{"formula": "Mg3Sr2O5", "sg": "#71", "xc": "r²SCAN", "average volume per atom [Å³/atom]": 12.5}
{"formula": "RuGa2O7", "sg": "#205", "xc": "r²SCAN+rVV10", "E_f [eV per atom]": -1.04}
{"formula": "Mn2YO4", "sg": "#160", "xc": "r²SCAN", "average volume per atom [Å³/atom]": 12.7}
{"formula": "RuPSe", "sg": "#14", "xc": "r²SCAN+rVV10", "magnetic moment per atom [μ_B/atom]": 0.00}